{"compound": "a-Al2O3", "system": "reaction Al-O + CH3OH → Al-OCH3 + H-O of one molecule with one Al-O bond, FS of the reaction at a single 2.08 Å bond chosen for low ETS, 5 O around the attacked Al and 3 Al around the leaving O, its other bonds at 88° and 125° to this one", "method": "r²SCAN+rVV10", "remark": "a learned potential made the glass; other bonds change too; the attacked bond doesn't fully break", "Bader charge of the attacked Al [e]": 2.52, "Bader charge of the leaving O [e]": -1.54, "Bader charge of the molecule's O [e]": -1.42, "Bader charge of the transferred H [e]": 0.67}
{"compound": "a-Zr2Al2O7", "system": "reaction Al-O + H2O → Al-OH + H-O of one molecule with one Al-O bond, at one 1.81 Å bond picked as typical, with the attacked Al bonded to 5 O, and the leaving O to 1 Al and 2 Zr at angles of 112° and 133° to the bond, with the molecule beside it, before it reacts", "method": "r²SCAN+rVV10", "remark": "a learned potential made the glass; other bonds change too", "Bader charge of the attacked Al [e]": 2.51, "Bader charge of the leaving O [e]": -1.41, "Bader charge of the molecule's O [e]": -1.39, "Bader charge of the transferred H [e]": 0.63}
{"compound": "amorphous MgAl2O4", "system": "reaction Al-O + H2O → Al-OH + H-O of one molecule with one Al-O bond, at one 1.78 Å bond picked as typical, with the attacked Al bonded to 4 O, and the leaving O to 3 Al at angles of 112° and 117° to the bond, at the transition state", "method": "r²SCAN+rVV10", "remark": "a learned potential made the glass; other bonds change too; the attacked bond doesn't fully break; a higher saddle may lie on the way", "Bader charge of the attacked Al [e]": 2.50, "Bader charge of the leaving O [e]": -1.56, "Bader charge of the molecule's O [e]": -1.47, "Bader charge of the transferred H [e]": 0.66}
{"compound": "amorphous AlN", "system": "reaction Al-N + H2O → Al-OH + H-N of one molecule with one Al-N bond, at one 1.87 Å bond picked as typical, with the attacked Al bonded to 4 N, and the leaving N to 3 Al at angles of 110° and 114° to the bond, before the molecule comes", "method": "r²SCAN+rVV10", "remark": "a learned potential made the glass", "Bader charge of the attacked Al [e]": 2.41, "Bader charge of the leaving N [e]": -2.34}
{"compound": "amorphous HfAl2O5", "system": "reaction Al-O + NH3 → Al-NH2 + H-O of one molecule with one Al-O bond, at one 1.79 Å bond picked as typical, with the attacked Al bonded to 4 O, and the leaving O to 1 Al and 2 Hf at angles of 120° and 128° to the bond, at the transition state", "method": "r²SCAN+rVV10", "remark": "a learned potential made the glass; other bonds change too; the attacked bond doesn't fully break; a higher saddle may lie on the way", "Bader charge of the attacked Al [e]": 2.50, "Bader charge of the leaving O [e]": -1.39, "Bader charge of the molecule's N [e]": -1.53, "Bader charge of the transferred H [e]": 0.60}